Calculated properties

Calculations on spinel mercury chromite with r2SCAN+rVV10 (remark: the magnetic order is undecided) yield a total magnetic moment per atom of 0.86 μ_B/atom.
Calculations on alpha-MoSi2 [I4/mmm] with r2SCAN meta-GGA yield a total magnetic moment per atom of 0.00 μ_B/atom.
Calculations on Li18Ta17ReO36 [#38] with r2SCAN meta-GGA (remark: the magnetic order is undecided) yield a total magnetic moment per atom of 0.03 μ_B/atom.
With r2SCAN meta-GGA, we obtain for Li3Cr2VO6 [#12] a total magnetic moment per atom of 0.00 μ_B/atom.
With r2SCAN meta-GGA, we obtain for Ba3SrTi4O12 [#107] a total magnetic moment per atom of 0.00 μ_B/atom.
With r2SCAN+rVV10, we obtain for Al4SbAs3 [#215] a total magnetic moment per atom of 0.00 μ_B/atom.
With r2SCAN meta-GGA, we obtain for Mo3Fe3C [#227] a total magnetic moment per atom of 1.08 μ_B/atom.
Calculations on Ag8Bi7GaF32 [#12] with r2SCAN0 yield a total magnetic moment per atom of 0.00 μ_B/atom.
Calculations on Ba3Fe2O6 [#167] with r2SCAN+U yield a total magnetic moment per atom of 0.00 μ_B/atom.
Calculations on GdCoSi2 [#63] with r2SCAN meta-GGA yield a total magnetic moment per atom of 0.00 μ_B/atom.
Calculations on BaZnGe [#194] with r2SCAN+rVV10 yield a total magnetic moment per atom of 0.00 μ_B/atom.
Calculations on Fe6AlGe [#166] with r2SCAN meta-GGA yield a total magnetic moment per atom of 1.83 μ_B/atom.
Calculations on α-zinc molybdenum oxide with r2SCAN+U yield a total magnetic moment per atom of 0.00 μ_B/atom.
Calculations on MgRhGe [P4/nmm] with r2SCAN meta-GGA yield a total magnetic moment per atom of 0.00 μ_B/atom.
With optB86b-vdW, we obtain for Ge7PF32 [#217] a total magnetic moment per atom of 0.00 μ_B/atom.
Calculations on hafnium monophosphide [#225] with r2SCAN meta-GGA yield a total magnetic moment per atom of 0.00 μ_B/atom.
With r2SCAN+rVV10, we obtain for Cu4MnSe4 [#121] a total magnetic moment per atom of 0.35 μ_B/atom.
With rev-vdW-DF2, we obtain for InSbS3 [#36] a total magnetic moment per atom of 0.00 μ_B/atom.
Calculations on Mn(NO3)2 [Pa-3] with r2SCAN+U yield a total magnetic moment per atom of 0.00 μ_B/atom.
With r2SCANh, we obtain for MgCd2ZnTe4 [#82] a total magnetic moment per atom of 0.00 μ_B/atom.
Calculations on TiTa2Nb2 [#139] with DFT (PBEsol) yield a total magnetic moment per atom of 0.00 μ_B/atom.
With r2SCAN+rVV10, we obtain for K2Li2SnTe4 [#42] a total magnetic moment per atom of 0.00 μ_B/atom.
With r2SCAN+rVV10, we obtain for SnSe3 [#11] a total magnetic moment per atom of 0.00 μ_B/atom.
Calculations on IrIn6 [#123] with r2SCAN meta-GGA yield a total magnetic moment per atom of 0.00 μ_B/atom.
Calculations on Mg2HgCd2Se5 [I-4m2] with r2SCAN+rVV10 yield a total magnetic moment per atom of 0.00 μ_B/atom.
Calculations on orthorhombic MnNiGe with r2SCAN meta-GGA (remark: the magnetic order is undecided) yield a total magnetic moment per atom of 1.11 μ_B/atom.
Calculations on Hf10Ga3Sb3 [#189] with r2SCAN meta-GGA yield a total magnetic moment per atom of 0.00 μ_B/atom.
With r2SCAN+rVV10, we obtain for vanadium oxymonochloride [#59] a total magnetic moment per atom of 0.00 μ_B/atom.
Calculations on L12 PuPb3 with r2SCAN meta-GGA yield a total magnetic moment per atom of 0.00 μ_B/atom.
With r2SCAN+rVV10, we obtain for Nd5Tl2Te2 [Cmce] (remark: 4f moments left out) a total magnetic moment per atom of 0.32 μ_B/atom.
With r2SCANh, we obtain for LiAg7Ga8O16 [C2/m] a total magnetic moment per atom of 0.00 μ_B/atom.
Calculations on Mn5Si [#12] with r2SCAN meta-GGA yield a total magnetic moment per atom of 0.09 μ_B/atom.